Formula, Space group, Case, Functional, Remark, Result
TmAgSe2, P-421m, -, r²SCAN, -, net spin moment 0.49 μB per atom
Ba2AlTe4, "P2_1/m, #11", -, HSE, -, calculated bandgap 0.00 eV
Hf4C3N, "Cmmm, #65", -, GGA-PBEsol, -, E_f -1.27 eV/atom
ordered Sc0.6Al0.4N, "R-3m, #166", +1% biaxial strain in the (0001) plane, HSE, -, frequency of the lowest Γ-point optical mode (negative values denote imaginary frequencies) 123.9 cm-1
Mg4ZnS2TeSe2, "Cm, #8", -, MACE-MPA-0 (machine-learned potential), -, Voigt–Reuss–Hill shear modulus 17.91 GPa; modulus of elasticity (Hill average) 47.57 GPa; maximum phonon frequency at Γ (simulation cell) 338.5 cm-1; formation energy referenced to the Imm2 phases of Mg4ZnS2Se3 and Mg4ZnS2Te3 16.14 meV per atom; ν_H 0.328; aggregate compressional wave velocity V_P 4.640 km/s
CdIn2O4, "P-42m, #111", -, HSEsol, -, calculated minimum direct band gap 2.057 eV
AuSbS2, "Pnma, #62", -, r²SCAN+D3(BJ), without LO-TO splitting, highest phonon wavenumber at q = 0 (without LO–TO splitting) 330 cm-1
CaBiO3, R3, at 15 GPa, r²SCAN, without LO-TO splitting, highest phonon wavenumber at q = 0 (without LO–TO splitting) 680 cm-1
CoC2N2S2, C2/m, at 0.5 GPa, PBE0, "doubtful: the run may have ended in a false, metastable or unconverged electronic or spin state", net spin moment 0.14 μB per atom
BaRaZrSnO6, "F-43m, #216", -, PET-MAD-S 1.6 (machine-learned potential), -, bulk elastic modulus 145 GPa
Ba3MgO4, "Pmmm, #47", -, revPBE0, -, calculated bandgap 3.83 eV
VNb2, "I4/mmm, #139", -, PET-OMAD-S (machine-learned potential), -, Voigt–Reuss–Hill shear modulus 14.97 GPa; modulus of elasticity (Hill average) 43.47 GPa; C11 207.1 GPa; C12 123.7 GPa; C13 119.7 GPa; C33 210.6 GPa